DFT results

Task: estimate the r2SCAN molecular dynamics result for one impact of a neutral 25 eV Ar atom on α-quartz SiO2(0001) with 9.7 geminal silanols per nm², after 6.3 exchanges per nm² of OH for Cl (incident along the normal, on a line that passes 1.52 Å from Cl 0.7 Å above the top and 1.33 Å from O 2.2 Å below the top, slab at 0 K, depths below the host's highest atom, negative above it) (remark: one trajectory, not a mean).
Answer: change in potential energy ΔU at t = 1.2 fs -0.01 eV, change in potential energy ΔU at t = 7.1 fs 0.04 eV, change in potential energy ΔU at t = 13 fs 0.57 eV, change in potential energy ΔU at t = 19 fs 2.85 eV, change in potential energy ΔU at t = 25.2 fs 5.89 eV and change in potential energy ΔU at t = 32.1 fs 5.37 eV